Calculated properties

Ag₂Au₄Zn [Cmmm, no. 65] by DFT-r2SCAN → absorption of a small sphere in water (400 to 700 nm) 32 μm²/μm³, absorption of a small sphere in water (700 to 1350 nm) 1.5 μm²/μm³
Ba₂LaSbO₆ [C2/m, no. 12] by DFT-r2SCAN → energy above hull 0.0 meV/atom, cohesive energy 5.62 eV/atom, density 6.49 g/cm³, formation energy with spin-orbit coupling -2.859 eV/atom
β-Sr₂SiO₄ [P2₁/c, no. 14] by DFT-r2SCAN → hole mass (along b) 3.4 m_e, hole mass (at 20° from the normal to the bc plane) 4.5 m_e, hole mass (at 20° from c) 18 m_e
CsTiP₂O₇ [P2₁/c, no. 14] by r²SCAN+U shifted to the HSE06 gap → refractive index at 589 nm (at 13° from a) 1.66, refractive index at 589 nm (along b) 1.67, refractive index at 589 nm (at 28° from c) 1.71
Ca8In2Ga [C2/m] by DFT-r2SCAN → elastic constant (C44) 27.6 GPa, elastic constant (C55) 13.6 GPa, elastic constant (C66) 24.2 GPa, elastic constant (C15) -6.2 GPa, elastic constant (C25) 1.4 GPa, elastic constant (C35) 1.5 GPa
ScIrGe [P4/nmm] by DFT-r2SCAN → states at Fermi level with spin-orbit coupling 0.30 per eV per atom
MgMnAl9 [P63/mmc] by DFT-r2SCAN → electrons per atom (filled shells, Mn 3d) 6.2, band centre from the Fermi level (filled shells, Mn 3d) -1.92 eV, electrons per atom (filled shells, Al 3p) 2.2, band centre from the Fermi level (filled shells, Al 3p) -3.71 eV
RbKAgAs [Ama2, no. 40] by r²SCAN+rVV10 → quadrupole coupling size (K) 1.63 MHz, highest NQR line (K) 0.818 MHz, field gradient Vzz (Ag) -20.7 ×10²¹ V/m², field gradient's asymmetry (Ag) 0.17, field gradient Vzz (As) -6.80 ×10²¹ V/m², field gradient's asymmetry (As) 0.72